ordered Hf$_{0.4}$Zr$_{0.6}$S$_{1.4}$Se$_{0.6}$ (Cm) was studied in rVV10, where its volume equals 23.9 Å³/atom. The (11-20) surface of NaZr2AsTe2 (R-3m) (5.9 Å film) was studied in r2SCAN+SOC, where its work function equals 4.01 eV. Within r2SCAN+SOC, the (10-11) surface of Mg2ScPd2 (P-3m1) (12.7 Å film) is found to have a density of states within about 0.2 eV of the Fermi level of 0.551 states/eV per atom. Within r2SCAN+D3(BJ)-ATM+SOC, substitutional Se on the Te site (site 2 of 4) in Cd$_{3}$Hg$_{3}$S$_{2}$Te$_{4}$ (Pm) (1 in 8) is found to have a substitution energy of -0.25 eV. Within PET-OMat-S (machine-learned potential), the (100) facet of thallium nickelate (Pnma) (5.3 Å film) is found to have a surface energy of 0.82 J/m2. A neutral missing In atom (site 1 of 3) in ordered Sc$_{0.125}$In$_{0.75}$Al$_{0.125}$N (C2/m) (32-atom cell) was studied in r2SCAN+rVV10, where its net spin moment of the cell equals 2.938 μB and its largest spin moment on one atom equals 0.413 μB. The (11-20) facet of BaAuSn (P6$_{3}$/mmc) (9.4 Å film) was studied in rev-vdW-DF2 (remark: doubtful: it includes the strain energy of another functional's geometry), where its surface energy equals 0.71 J/m2. Within EV93, the (11-20) surface of ZrNbRuC (P-6m2) (4.7 Å film) is found to have a work function of 3.10 eV. Substitutional In on the Al site in Nb$_{2}$Cr$_{3}$Al (R-3m) (1 in 4) was studied in r2SCAN+rVV10, where its density of states within about 0.4 eV of the Fermi level equals 0.606 states/eV per atom. Within optB88-vdW, a neutral missing Zr atom in ZrNbTe$_{4}$ (P-3m1) (24-atom cell, from the pure elements) (remark: doubtful: it includes the strain energy of another functional's geometry) is found to have a formation energy of 4.07 eV. A thin film exposing the (010) face of SrYAuSe$_{3}$ (about 8 Å thick (on the ordered crystal's own axes), with S for the outermost Se) was studied in HISS+SOC, where its electron affinity equals 3.22 eV. A neutral missing Te atom (next to 3 Au, 2 Ba and 1 La) in BaLaAuTe$_{3}$ (P2$_{1}$/m) (24-atom cell, from the pure elements) was studied in r²SCAN (remark: doubtful: it includes the strain energy of another functional's geometry), where its formation energy equals 1.66 eV. KAcCl$_{4}$ (Fd-3m) was studied in r²SCAN, where its formation energy equals -2.61 eV/atom. Within rev-vdW-DF2, the (110) surface of In2PAs (Pmn21) (8.2 Å film) is found to have an electron affinity of 4.22 eV. The (100) facet of CoCuAl (P2$_{1}$/m) (3.8 Å film) was studied in r2SCAN+rVV10, where its density of states within about 0.2 eV of the Fermi level equals 0.542 states/eV per atom, its spin polarisation near the Fermi level equals -14.59 % and its largest spin moment on one atom equals 1.813 μB. Within rev-vdW-DF2, Ti$_{2}$NbMn$_{3}$ (P4/mmm) is found to have a density of states within about 0.4 eV of the Fermi level of 0.928 states/eV per atom, a spin polarisation near the Fermi level of -32.82 % and a largest spin moment on one atom of 1.450 μB.